DFT results

InAlS3 (R3c) was studied in DFT (PBEsol) (remark: without LO-TO splitting), where its top zone-centre optical mode equals 366 cm^-1.

Within SevenNet-0 (machine-learned potential), NaLaVO4 (P4/nmm) (-0.75% uniaxial strain along [001]) (remark: not the ground state) is found to have a minimum optical phonon frequency ω_min at the Γ point (imaginary modes negative) of 60.09 cm^-1.

Measurements on unstrained SiC (4H, P63mc) find a band gap of 3.3 eV (indirect). 4H-SiC ((0001)-plane biaxial strain: -1.2%) was studied in rSCAN, where its theoretical band-gap energy equals 2.5 eV.

Within rigid-ion Morse (force field), ilmenite-type MgGeO3 (R-3) (-3% strain along [0001], no Poisson relaxation) is found to have a strain-induced change in total energy of 8.941 meV atom⁻¹ and a uniaxial stress σ (positive in tension) of -9.878 GPa.

ZrCu2Ga (Fm-3m) was studied in rMS-RPBEl, where its formation energy from the elements equals -0.4 eV per atom.

Within rVV10, SnBi2Te4 (R-3m) is found to have a minimum optical phonon frequency ω_min at the Γ point (imaginary modes negative) of 28.70 cm^-1.

Within DFT (r2SCAN), Zn7P (Fm-3m) is found to have a formation energy from the elements of 0.1 eV per atom.

Within PET-MAD-S 1.6 (machine-learned potential), GeSi11 (P3m1) is found to have a VRH shear modulus G of 54.85 GPa, a Hill-averaged Young's modulus of 135.7 GPa, a second-order elastic constant C11 of 164.6 GPa, a second-order elastic constant C12 of 53.71 GPa, a second-order elastic constant C13 of 36.17 GPa and a second-order elastic constant C33 of 194.3 GPa.

Within MACE-MPA-0+D3(BJ) (machine-learned potential), Al3As2Sb (Imm2) is found to have a mean atomic volume of 24 Å³ per atom.

Within DFT (r2SCAN), Ba2As (Fm-3m) is found to have a second-order elastic constant C44 of 7.87 GPa, a polycrystalline Poisson's ratio ν (Hill average) of 0.318, a polycrystalline longitudinal elastic wave velocity vl of 3.077 km s⁻¹, an aggregate shear-wave velocity VS of 1.591 km s⁻¹ and a Debye temperature (elastic) of 154.8 K.

Within DFT (PBEsol), Hf2NbZn (P4/mmm) (remark: doubtful: two programs disagree under PBEsol) is found to have a c-axis resistivity scaling figure of merit (ρ0λ) of 13.45 10⁻¹⁶ Ω m².

LaPt2Al2 (P4/mmm) was studied in vdW-DF3-opt2, where its minimum optical phonon frequency ω_min at the Γ point (imaginary modes negative) equals 87.40 cm^-1.